When antiperovskite Sc3InN (Pm-3m) is calculated with r²SCAN, the EPC constant λ is 0.171 and the electron mean free path at 300 K is 9.804 nm. We ran GGA-PBEsol on ordered Zn₀.₅Hg₀.₅Se (No. 156) and found that its softest optical mode frequency at q = 0 (negative if unstable) is 28.87 1/cm.